Simulation summary

cubic perovskite Cl3CsSn was studied in r²SCAN+rVV10, where its ΔHf equals -1.70 eV atom⁻¹.
Within r²SCAN+rVV10, Bi2O5Ti in I4mm is found to have a ΔHf of -1.98 eV atom⁻¹.
Hg2P2Se6 in R-3 was studied in r²SCAN+rVV10, where its ΔHf equals -0.18 eV atom⁻¹.
Ar2CsF6P in Fm-3m was studied in r²SCAN0, where its ΔHf equals -2.50 eV atom⁻¹.
Eu3Ge4 in Immm was studied in DFT (PBE), where its ΔHf equals -0.65 eV atom⁻¹.
Within DFT (r2SCAN), FeNi8Y3 in R-3m is found to have a ΔHf of -0.28 eV atom⁻¹.
KOSb in P2_1/m was studied in vdW-DF3-opt2, where its ΔHf equals -1.18 eV atom⁻¹.
AuSbTe in P3m1 was studied in r²SCAN+rVV10, where its ΔHf equals -0.08 eV atom⁻¹.
Within hybrid DFT (HSE06), AgF3Mn in Pm-3m is found to have a ΔHf of -2.13 eV atom⁻¹.
Within r²SCAN+rVV10, Ba3Ca3GaBi2F in Amm2 is found to have a ΔHf of -1.36 eV atom⁻¹.
Within DFT (r2SCAN), BaPbSi2O6 in Cmcm is found to have a ΔHf of -2.82 eV atom⁻¹.
tetragonal FeO4V2 was studied in DFT (r2SCAN), where its ΔHf equals -2.31 eV atom⁻¹.
Ca5Ga3 in I4/mcm was studied in DFT (PBE), where its ΔHf equals -0.38 eV atom⁻¹.
Within DFT (PBE), Cs3F6Mo in P-31c is found to have a ΔHf of -2.61 eV atom⁻¹.
CsS in Immm was studied in DFT (PBE), where its ΔHf equals -0.97 eV atom⁻¹.
F6GeHg2 in C2/m was studied in PBE0, where its ΔHf equals -2.02 eV atom⁻¹.
Within DFT (r2SCAN), Al2EuPt2 in P4/nmm is found to have a ΔHf of -1.12 eV atom⁻¹.
γ-In2S3 in P-3m1 was studied in DFT (r2SCAN), where its ΔHf equals -0.72 eV atom⁻¹. Measurements on In2S3 (I41/amd) find a formation enthalpy of -82.8 kcal/mol, or -0.718 eV/atom (Knudsen mass spectrometry).
Within DFT (r2SCAN), Co3S4 in C2/m is found to have a ΔHf of -0.48 eV atom⁻¹. When Co3S4 (Fd-3m) is measured, the formation enthalpy is -358.99 kJ/mol (298 K).
Within vdW-DF3-opt2, Ga2MgS4 in I-4 is found to have a ΔHf of -0.95 eV atom⁻¹.
Within DFT (r2SCAN), ordered In0.2Al0.8As in I-4 is found to have a ΔHf of -0.58 eV atom⁻¹.
Within HSE06+D3, ordered B2Se2.5S0.5 in P2_1/c is found to have a ΔHf of -0.15 eV atom⁻¹.
RhRuSrZn3 in P6/mmm was studied in DFT (r2SCAN), where its ΔHf equals -0.25 eV atom⁻¹.
Within DFT (r2SCAN), MgCo6Si6 in P6/mmm is found to have a ΔHf of -0.33 eV atom⁻¹.